## Al2MgO4 spinel, Cd_Mg
r²SCAN results
Bader charge on Cd for defect charge state q = 0: 1.28 e